Simulation summary

monoclinic EuGdAgTe₃ (P2₁/m) | HSE06 hybrid DFT | calculated band-gap energy 0.7 eV
monoclinic CrP₄O₁₁ (P2₁/c) | r²SCAN+U | occupation n_3d per Cr atom 4.3 | occupied Cr 3d band centre relative to the VBM -1.60 eV | occupation n_3p per P atom 0.8 | occupied P 3p band centre relative to the VBM -8.10 eV | occupation n_2p per O atom 4.6 | occupied O 2p band centre relative to the VBM -6.25 eV